{"formula": "a-InGaZnO4 (cooling rate 3 K/ps)", "case": "11 O atoms (those within 4 Å of the defect) at interstitial H (charge -1; as H on metal; nearest metals Zn at 1.7 Å, In at 1.8 Å, In at 2.8 Å, Ga at 3.3 Å and Zn at 3.5 Å)", "xc": "r²SCAN", "remark": "not checked against measurements; a learned potential made the glass; usually not the lowest form at this charge; without the cell's charged background, about 0.2 eV higher per unit of positive charge", "average initial-state O 1s core-level binding energy shift relative to the same atoms in the defect-free structure [eV]": -0.03}
{"formula": "quartz (O2Si)", "sg": "P3_221", "case": "P–F complex (P_{Si}–F_{O}), net charge -2 e", "xc": "r²SCAN", "O Bader charge averaged over 2 atoms located 3.7 Å from the center of the defect [e]": -1.62, "Bader effective charge of an individual O atom at a distance of 3.8 Å from the defect center [e]": -1.61, "Bader effective charge of an individual O atom at a distance of 4.0 Å from the defect center [e]": -1.60, "Bader effective charge of an individual Si atom at a distance of 4.1 Å from the defect center [e]": 3.22, "Bader effective charge of an individual O atom at a distance of 4.5 Å from the defect center [e]": -1.61, "Bader effective charge of an individual O atom at a distance of 4.7 Å from the defect center [e]": -1.61}
{"formula": "W", "sg": "Im-3m", "case": "free-standing (110) slab, 0.9 nm thick,, 4 monolayers", "xc": "r²SCAN", "geometry-optimised interlayer separation (layers 1 and 2 from the top) [angstrom]": 2.165, "geometry-optimised interlayer separation (layers 2 and 3 from the top) [angstrom]": 2.262, "geometry-optimised interlayer separation (layers 3 and 4 from the top) [angstrom]": 2.165}
{"formula": "dissociation of aqueous C6H16NO3⁺ into H⁺ and C6H15NO3", "case": "ligand, in any protonation state: triethanolamine", "xc": "r²SCAN-D4/SMD//B3LYP-D4 with no outer waters and a literature proton hydration energy", "remark": "the same calculation in ωB97M-V/SMD missed its lab check; the method's mean absolute error on like measurements is 3.4 log units", "acid dissociation exponent at 25 °C": 10.1}
{"formula": "β-N4Si3", "case": "vacancy–Si complex (V_{N}–Si_{N}), on N bonded to 3 Si at 1.73 Å on average and N bonded to 3 Si at 1.74 Å on average, magnetization 1 μB per cell at charge +3 and 0 μB per cell at charge +2", "xc": "HISS", "remark": "the pair isn't bound at some charges; such values missed their lab check", "full width at half maximum of the emission band at 0 K for electron capture at charge +3 [eV]": 0.56}
{"formula": "subsurface Cl interstitial in NiSi(010) (Ni/Si termination)", "case": "axes b < a < c, 1.7 Cl atoms/nm², most stable site 2.15 to 4.3 Å deep", "xc": "rev-vdW-DF2", "remark": "a host atom moved far off its site; metastable, as a structure with a displaced host atom lies over 1 eV lower", "maximum displacement of the host atoms [angstrom]": 1.46, "elastic energy of the host crystal [eV]": 3.92}
{"formula": "alpha-As2Te3", "case": "I-for-Te substitution (I_{Te}), Wyckoff position 4i, 3-fold coordinated by As, average bond length 2.82 Å", "xc": "HSE06", "remark": "a lower state may be missing; this method missed its lab check", "most positive stable charge [e]": 1, "lowest stable net charge [e]": -1}
{"formula": "the aqueous oxidation of the Ge-Si bond of Ge(SiH3)(OH)2-SiH3 (a cluster model of SiGe) by H2O2", "case": "no further explicit waters, etchant at 1 mol/L, one-step oxidation", "xc": "LC-ωPBE-D3(BJ)/SMD//B3LYP-D4", "remark": "this method missed its lab check; the change with temperature is unreliable; B3LYP-D4 and ωB97M-V disagree, so the saddle may be misplaced; a lower path may exist; ωB97M-V's barriers for Ge and SiGe are far above those from measured etch rates", "common logarithm of the transition-state theory (TST) rate per bond per second in 1 molar etchant at 80 °C": -16.1}
{"formula": "amorphous SiOCN containing 11 atomic percent hydrogen (modeled as Si40O40N18C10H14)", "case": "reaction Si-O + H2 → Si-H + H-O of one molecule with one Si-O bond, after reaction at a single site chosen for low TS energy (bond length 1.67 Å, attacked Si bound to 3 O and 1 C, leaving O bound to 2 Si at 158° to the reacting bond)", "xc": "r²SCAN+rVV10", "remark": "the glass is a bond-switching model", "q_Bader(attacked Si) [e]": 3.02, "AIM charge on the departing oxygen atom [e]": -1.45, "Bader charge of the molecule's attacking hydrogen [e]": -0.68, "net atomic charge of the transferred H from Bader analysis [e]": 0.63}
{"formula": "a-Zr2Al2O7", "case": "one H2O molecule, most stable site in a single supercell, center 2.08 Å from the nearest unperturbed host atom, shortest guest–host distance d(H–O) = 1.44 Å", "xc": "r²SCAN+rVV10", "remark": "not checked against measurements; a learned potential made the glass; for the intact gas, which may also react with the glass", "gas insertion energy E_ins (w.r.t. the free gas, negative for binding) [eV]": -0.94, "change in zero-point energy on dissolution [eV]": 0.09}
{"formula": "product complex of the gas-phase reaction Hf(MeCp)2(CH3)2 + Si(OH)2(OSiH3)2 → Hf(OSi(OH)(OSiH3)2)(MeCp)(CH3)2 + MeCpH", "case": "singlet; second reactant: a molecular model of a geminal silanol; surface modeled: silica; MeCpH: 1-methylcyclopentadiene", "xc": "ωB97M-V//ωB97X-D3(BJ)", "remark": "not checked against measurements", "298 K enthalpy referenced to the isolated reactants [kJ/mol]": -52.2}
{"formula": "Si-terminated hexagonal MoSi2(10-11) with an adsorbed layer of SiH", "case": "1.07 nm² surface supercell", "xc": "optB88-vdW//rev-vdW-DF2", "remark": "not checked against measurements", "average formation energy per adsorbate at a coverage of 13.1 nm⁻², relative to gas-phase SiH4 and H2 [eV]": -0.02, "average formation energy per adsorbate at a coverage of 14.1 nm⁻², relative to gas-phase SiH4 and H2 [eV]": 0.07}
{"formula": "shorted MIM capacitor with a wurtzite Al0.67Sc0.33N(0001) dielectric and Mo(110) electrodes", "case": "8 cation planes thick, ordered alloy with zigzag chains of the rarer cation, bcc Mo strained to fit the film, abrupt single-domain model, with 1 N added for each outermost cation at its top interface, polarized toward the top interface", "xc": "TASK on r²SCAN+rVV10 geometries", "remark": "not checked against measurements", "shift in the top-electrode electron injection barrier, referenced to the stoichiometric interface [eV]": 0.72}
{"formula": "amorphous mixed oxide of indium, gallium and zinc in the atomic proportions 5:1:3", "case": "O vacancy (charge +1; the missing O was bonded to 1 Ga and 2 Zn; nearest metals Ga at 1.8 Å, Zn at 2.0 Å, Zn at 2.2 Å, In at 2.9 Å and Ga at 3.4 Å)", "xc": "HSE06 on r²SCAN geometries", "remark": "not checked against measurements; a learned potential made the glass; this form is never the stable one in HSE06", "root-mean-square width of the entire electron spin resonance spectrum arising from indium, gallium and hydrogen hyperfine interactions [mT]": 37.1, "standard deviation σ of the entire In, Ga and H hyperfine pattern in ESR after removing the nucleus with the largest contribution [mT]": 7.9, "spin-density participation ratio normalised to a cell of about 170 atoms": 0.056}
{"formula": "calcium–thallium neutral-atom pair in isolation", "case": "collision: head-on, energy: CM frame, electronic state: lowest found", "xc": "scalar-relativistic LDA", "remark": "not checked against measurements", "r_min at 300 eV [angstrom]": 0.881, "r_min at 1000 eV [angstrom]": 0.641, "r_min at 3000 eV [angstrom]": 0.4514}
{"formula": "initially bare Ge(100), with buckled dimers (p(2×2)), after adsorbing 7.8 H per nm²", "case": "reaction 1/2 H2(g) → H(surface), 1.28 nm² cell", "xc": "RPBE//r²SCAN+rVV10", "remark": "r2SCAN+rVV10 missed its lab check on metals; a rebuilt layer, which a real surface needn't reach", "mean energy change of the reaction on going from zero to this coverage [eV]": -0.28, "mean ΔE_rxn from 6.2 nm⁻² up to this coverage [eV]": 0.10}